Simulation summary

hexagonal-diamond Ge in P6_3/mmc, +4.5% biaxial strain in the (11-20) plane / HSE06 hybrid DFT / elastic strain energy: 46.93 meV per atom / mean in-plane stress (negative in compression): 6.568 GPa
Co9AgCu2 in P-1, -1.5% biaxial strain in the (001) plane, other dimensions held / EAM (force field) / elastic strain energy: 5.875 meV per atom / mean in-plane stress (negative in compression): -5.567 GPa
Hg2Cd3S3Te2 in I-4m2, +2.4% uniaxial strain along [001], other dimensions held / DFT (PBEsol) / elastic strain energy: 2.692 meV per atom / longitudinal stress in uniaxial tension (+) or compression (−): 1.413 GPa
SnPb4S4Te in I4mm, +1% uniaxial strain along [100] / PET-OMAD-S (machine-learned potential) / elastic strain energy: 0.344 meV per atom / longitudinal stress in uniaxial tension (+) or compression (−): 0.393 GPa